Simulation summary

SnO$_{2}$Se$_{2}$Cl$_{8}$ (C2/c) by r2SCAN+rVV10 => distance to the next valence band 0.00 eV
MoSe$_{4}$Br (P$\bar{1}$) by r2SCAN+rVV10 => distance to the next valence band 0.21 eV
Cs$_{3}$Nd$_{2}$SmS$_{6}$ (C2/m) by r2SCAN+rVV10 => distance to the next valence band 0.00 eV
LiPmTe$_{2}$ (R$\bar{3}$m) by r2SCAN+rVV10 => distance to the next valence band 0.07 eV